First-principles data

Task: estimate the transition-state theory on rev-vdW-DF2//r2SCAN+rVV10 result for the reaction [C4H9S]* + Si2Cl6 → Cl* + [C4H9S]Si(SiCl3)Cl2 at a full inhibitor layer of butanethiol (bound by BuSH → C4H9S* + ½ H2; 6.1 per nm²), less one molecule per cell, on bare W(110) surface (at a gas pressure of 10 Pa, in a 1.48 nm² simulation cell) (remark: not checked against measurements; from a constrained structure, not a true saddle; the reference layer relaxed to a lower form; the top may be a constrained point on the way into the layer; with estimated vibrations).
Answer: lg(r_net / s⁻¹) per site, competing pathways excluded, T = 250 °C -16.2, lg(r_net / s⁻¹) per site, competing pathways excluded, T = 400 °C -12.8 and lg(r_net / s⁻¹) per site, competing pathways excluded, T = 550 °C -10.6

Task: estimate the transition-state theory on optB88-vdW//r2SCAN+rVV10 result for the reaction RuO4 → RuO3* + O* at a full inhibitor layer of 1-octanethiol (bound by OctSH → C8H17S* + ½ H2; 5.6 per nm²), less one molecule per cell, on clean TiN(100) (at a gas pressure of 10 Pa, in a 1.78 nm² simulation cell) (remark: not checked against measurements; from a constrained structure, not a true saddle; the product can fall back, so it assumes a further step that takes 1 s; the reference layer relaxed to a lower form; with estimated vibrations).
Answer: lg(r_net / s⁻¹) per site, competing pathways excluded, T = 150 °C -8.3, lg(r_net / s⁻¹) per site, competing pathways excluded, T = 250 °C -6.6 and lg(r_net / s⁻¹) per site, competing pathways excluded, T = 350 °C -5.4

Q: What does transition-state theory on rev-vdW-DF2//r2SCAN+rVV10 give for the reaction OMe* + MoOCl4 → MoOCl4(OMe)* (bound by one of its O in the place of that OMe) on OCH₃-terminated α-cristobalite SiO₂(101) (4.9 OCH₃/nm²) (at a gas pressure of 10 Pa, in a 1.63 nm² simulation cell) (remark: this method missed its lab check on sticking probabilities; an unconfirmed saddle; the product can fall back, so it assumes a further step that takes 1 s; with estimated vibrations)?
A: The lg(r_net / s⁻¹) per site, competing pathways excluded, T = 150 °C is -10.9, the lg(r_net / s⁻¹) per site, competing pathways excluded, T = 250 °C is -11.3, the lg(r_net / s⁻¹) per site, competing pathways excluded, T = 350 °C is -11.8 and the lg(r_net / s⁻¹) per site, competing pathways excluded, T = 450 °C is -12.2.

Task: estimate the transition-state theory on optB88-vdW//r2SCAN+rVV10 result for the reaction Hf(NMe2)4 → HfC8H24N4(H)* (in which the surface's O-H bond parts, with what it took from the surface in brackets; Hf(NMe2)4 = tetrakis(dimethylamido)hafnium) at a full inhibitor layer of CF3C2H4SH (bound by CF3C2H4SH + OH* → C3H4SF3* + H2O; 3.3 per nm²) on amorphous HfO₂ surface bearing 6.7 OH groups per nm² (at a gas pressure of 10 Pa, in a 1.19 nm² simulation cell) (remark: not checked against measurements; from a constrained structure, not a true saddle; one patch of a glass that a learned potential made; the product can fall back, so it assumes a further step that takes 1 s; with estimated vibrations).
Answer: lg(r_net / s⁻¹) per site, competing pathways excluded, T = 150 °C -2.6, lg(r_net / s⁻¹) per site, competing pathways excluded, T = 250 °C -6.1 and lg(r_net / s⁻¹) per site, competing pathways excluded, T = 350 °C -8.4

Q: What does transition-state theory on r2SCAN+rVV10 give for the reaction Cu(dmap)2 → C10H23CuN2O2* + H* (by C-H scission; Cu(dmap)2 = bis(1-dimethylamino-2-propoxo)copper) on bare Cu(111) surface (at a gas pressure of 10 Pa, in a 1.48 nm² simulation cell) (remark: this method missed its lab check on sticking probabilities; a lower, reacted state exists; assumes that the H is carried off; with estimated vibrations)?
A: The lg(r_net / s⁻¹) per site, competing pathways excluded, T = 150 °C is 0.6, the lg(r_net / s⁻¹) per site, competing pathways excluded, T = 250 °C is 2.9, the lg(r_net / s⁻¹) per site, competing pathways excluded, T = 350 °C is 4.0 and the lg(r_net / s⁻¹) per site, competing pathways excluded, T = 450 °C is 4.1.

Q: What does transition-state theory on optB88-vdW//r2SCAN+rVV10 give for the reaction SiH2(NEt2)2 → SiH(NEt2)2* + H* (SiH2(NEt2)2 = bis(diethylamino)silane) at a full inhibitor layer of butanethiol (bound by BuSH → C4H9S* + ½ H2; 5.7 per nm²) on bare Ru(0001) surface (at a gas pressure of 10 Pa, in a 1.57 nm² simulation cell) (remark: not checked against measurements; a surface atom is drawn up, over an unknown barrier; from a constrained structure, not a true saddle; the final products' energy is unknown; the inhibitors move aside, over an unknown barrier; with estimated vibrations)?
A: The lg(r_net / s⁻¹) per site, competing pathways excluded, T = 150 °C is -63.5, the lg(r_net / s⁻¹) per site, competing pathways excluded, T = 250 °C is -52.0 and the lg(r_net / s⁻¹) per site, competing pathways excluded, T = 350 °C is -44.2.